1. BaSrHfZrO6 (Pmmm, No. 47): DFT-LDA conduction-band effective mass 0.47 m_e
2. Sr2CaHf2O7 (I4mm, No. 107): vdW-DF-cx conduction-band effective mass 0.50 m_e